{"formula": "InCl", "sg": "Fm-3m, cubic", "xc": "DFT (PBEsol)", "D_calc [g/cm3]": 4.047, "mean nearest-neighbour distance [angstrom]": 3.136, "lattice parameter a [angstrom]": 6.271, "Cl–neighbour distance averaged over the 6 closest atoms [angstrom]": 3.136, "experimental value": "InCl (cubic, P213): density = 4.19 g/cm³ (298 K)"}
{"formula": "TaTiRu2", "sg": "Pccm, orthorhombic", "case": "2 + 2 superlattice", "xc": "DFT (r2SCAN)", "Ti–neighbour distance averaged over the 14 closest atoms [angstrom]": 2.886}
{"formula": "CuAuAgIn", "sg": "P21/m, monoclinic", "case": "2 + 2 superlattice", "xc": "PET-OMAD-S (machine-learned potential)", "average volume per atom [Å³/atom]": 16.5}
{"formula": "Bi2VSbO8", "sg": "I-4", "case": "1 + 1 superlattice", "xc": "DFT (r2SCAN)", "E_form [eV atom⁻¹]": -1.78}
{"formula": "Ir4In3Pb3", "sg": "P2/m, monoclinic", "case": "1 + 1 superlattice", "xc": "DFT (r2SCAN)", "In–neighbour distance averaged over the 6 closest atoms [angstrom]": 2.864, "Pb–neighbour distance averaged over the 6 closest atoms [angstrom]": 2.870}
{"formula": "Ca2Pd4SnGeSi2", "sg": "P4mm, tetragonal", "case": "2 + 2 superlattice", "xc": "MACE-MPA-0 (machine-learned potential)", "E_form [eV atom⁻¹]": -0.74}
{"formula": "Hf3Ru2Ir", "sg": "P4/mmm, tetragonal", "xc": "DFT (PBEsol)", "average DOS within approximately ±0.4 eV of the Fermi level [states/eV per atom]": 0.574, "arithmetic mean of the Voigt and Reuss shear moduli [GPa]": 79.51, "E_VRH [GPa]": 212.4, "C11 [GPa]": 301.7, "C12 [GPa]": 188.5, "C13 [GPa]": 151.4}
{"formula": "Nb2SeS", "sg": "Pmm2, orthorhombic", "case": "1 + 1 superlattice", "xc": "DFT (r2SCAN)", "Se–neighbour distance averaged over the 6 closest atoms [angstrom]": 2.676}
{"formula": "CrCoSi", "sg": "P63/mmc, hexagonal", "xc": "DFT (PBEsol)", "average volume per atom [Å³/atom]": 11.1}
{"formula": "SrCuSi2", "sg": "Cmcm, orthorhombic", "xc": "DFT (r2SCAN)", "D_calc [g/cm3]": 4.495, "mean nearest-neighbour distance [angstrom]": 2.601, "lattice parameter a [angstrom]": 4.327, "lattice constant b [angstrom]": 17.58, "c-axis lattice parameter [angstrom]": 4.029, "Sr–neighbour distance averaged over the 15 closest atoms [angstrom]": 3.276}
{"formula": "IrPtAl2", "sg": "Fm-3m, cubic", "case": "1 + 1 superlattice", "xc": "hybrid DFT (HSE06)", "average volume per atom [Å³/atom]": 13.9}
{"formula": "CrMoB3", "sg": "C2/m, monoclinic", "case": "2 + 2 superlattice", "xc": "DFT (r2SCAN)", "remark": "doubtful: it includes the strain energy of another functional's geometry", "E_form [eV atom⁻¹]": -0.35}
{"formula": "BaCaSi4", "sg": "P6/mmm, hexagonal", "case": "1 + 1 superlattice", "xc": "DFT (r2SCAN)", "average DOS within approximately ±0.4 eV of the Fermi level [states/eV per atom]": 0.468}
{"formula": "Rb2MnBr2Cl2", "sg": "I4/mmm, tetragonal", "case": "1 + 1 superlattice", "xc": "PBEsol+SOC", "remark": "not the ground state; doubtful", "average electron effective mass [m₀]": 1.24}
{"formula": "Y4AlGaSn4", "sg": "Pmmm, orthorhombic", "case": "1 + 1 superlattice", "xc": "DFT (PBEsol)", "E_form [eV atom⁻¹]": -0.66}
{"formula": "SrNiRuGe2", "sg": "I-4m2, tetragonal", "xc": "DFT (r2SCAN)", "lattice parameter a [angstrom]": 4.081, "c-axis lattice parameter [angstrom]": 11.17, "D_calc [g/cm3]": 7.013, "mean nearest-neighbour distance [angstrom]": 2.574, "Ge–neighbour distance averaged over the 4 closest atoms [angstrom]": 2.401}